Computed values

* monoclinic CsRbSnBr₃I₃ in C2: DFT (PBE) (remark: doubtful: it includes the strain energy of another functional's geometry) mixing enthalpy with respect to Fmm2 Cs₂SnBr₃I₃ and Fmm2 Rb₂SnBr₃I₃ 0.667 meV atom⁻¹